Simulation summary

Calculations on a C atom (in C3H10NSi; bonded to 3 H and Si; one of 2 alike) of reacted SiMe3(NHSiMe3) (split into C3H10NSi (on Ta) and C3H9Si (on Ta)) on distorted form of the adsorbate-free c-TaN(100) surface (surface concentration Γ = 0.65 nm⁻²) with RPBE ΔSCF on r2SCAN+rVV10 geometries (remark: its lab check passed, but had no case like this; the thin slab distorts; the surface is metastable, as it has a lower form; the slab is probably too thin, so it may be 0.4 eV off; other products may be lower; the hole is probably overscreened in this small cell; a charge-transfer final state, so the main line may lie higher) yield an E<sub>B</sub>(C 1s) (E<sub>F</sub> = 0, calibrated to one experimental line) of 285.20 eV. Calculations on a C atom (in C6H19N3Sn; bonded to 3 H and N; one of 6 alike) of reacted Sn(NMe2)4 (split into C6H19N3Sn (with H from the slab, on Si) and C2H6N (on Si)) on Si(100)-(2×1) with every dimer capped by one OH and one H, the OH groups aligned on one side of the row (surface concentration Γ = 0.85 nm⁻²) with PBEsol ΔSCF on r2SCAN+rVV10 geometries (remark: its lab check passed, but had no case like this; other products may be lower) yield a C 1s BE (vs. E<sub>vac</sub> of the adsorbate-free surface, one-point calibration to experiment) of 290.44 eV. With r2SCAN ΔSCF on r2SCAN+rVV10 geometries, we obtain for a C atom (in C8H21N2Si; bonded to 3 C and N; C-C 1.52 to 1.53 Å, C-N 1.52 Å) of reacted SiH2(NHtBu)2 (split into C8H21N2Si (on Co and Si) and H (on Co and Si)) on pristine CoSi<sub>2</sub>(111) terminated by a complete Si–Co–Si triple layer (surface concentration Γ = 0.91 nm⁻²) (remark: its lab check passed, but had no case like this; other products may be lower) an E<sub>B</sub>(C 1s) (E<sub>F</sub> = 0, calibrated to one experimental line) of 286.10 eV. Calculations on a C atom (in C3H7O2Si; bonded to 3 H and Si; one of 2 alike) of the adsorbed product of the step O-SiMe2(NMe2)* + HCOOH → O-SiMe2(O2CH)* + HNMe2 (earlier: SiMe2(NMe2)2 binds at O-H and loses NMe2 as HNMe2) on (101) surface of α-cristobalite SiO<sub>2</sub> with a single-silanol density of 4.9 nm⁻² (surface concentration Γ = 0.61 nm⁻²) with HSE06 ΔSCF on r2SCAN+rVV10 geometries (remark: its lab check passed, but had no case like this; the product may have lower forms) yield a C 1s BE (vs. E<sub>vac</sub> of the adsorbate-free surface, one-point calibration to experiment) of 290.12 eV. Calculations on a C atom (in C3H9HfO3; bonded to 3 H and O; one of 3 alike) of the adsorbed product of the step N-H* + Hf(OMe)4 → N-Hf(OMe)3* + MeOH on β-Si<sub>3</sub>N<sub>4</sub>(0001) surface with 6.0 NH<sub>2</sub> and 6.0 NH groups per nm² (surface concentration Γ = 0.67 nm⁻²) with HSE06 ΔSCF on r2SCAN+rVV10 geometries (remark: its lab check passed, but had no case like this; the product may have lower forms) yield a C 1s BE (vs. E<sub>vac</sub> of the adsorbate-free surface, one-point calibration to experiment) of 289.99 eV. With PBEsol ΔSCF on r2SCAN+rVV10 geometries, we obtain for a C atom (in C3H8HfN; bonded to 3 H and N) of the adsorbed product of the step O-H* + (O)2Hf(NEtMe)2* → (O)3Hf(NEtMe)* + HNEtMe (earlier: Hf(NEtMe)4 binds at O-H and loses NEtMe as HNEtMe, then the grafted group loses NEtMe as HNEtMe to another O-H) on (-111)-oriented monoclinic HfO<sub>2</sub> after surface hydroxylation (2.3 × 10¹⁴ terminal and 2.3 × 10¹⁴ bridging OH groups/cm²) (surface concentration Γ = 0.76 nm⁻²) (remark: its lab check passed, but had no case like this; the product may have lower forms) a C 1s BE (vs. E<sub>vac</sub> of the adsorbate-free surface, one-point calibration to experiment) of 290.71 eV. Calculations on a C atom (bonded to 2 H and 2 C) of intact adsorbed EtCOOH on clean Rh(111) surface (surface concentration Γ = 1.01 nm⁻²) with PBEsol ΔSCF on r2SCAN+rVV10 geometries (remark: its lab check passed, but had no case like this; the hole is probably overscreened in this small cell; a charge-transfer final state, so the main line may lie higher) yield an E<sub>B</sub>(C 1s) (E<sub>F</sub> = 0, calibrated to one experimental line) of 285.70 eV. With r2SCAN ΔSCF on r2SCAN+rVV10 geometries, we obtain for a C atom (in C2H6Si; bonded to 3 H and Si, and to W of the surface) of the adsorbed product of the step SiMe3* → SiMe2* + Me* (earlier: SiMe3(NMe2) dissociates at its bond to NMe2) on bare W(110) (coverage 0.88 per nm²) (remark: its lab check passed, but had no case like this; the product may have lower forms) an E<sub>B</sub>(C 1s) (E<sub>F</sub> = 0, calibrated to one experimental line) of 283.96 eV.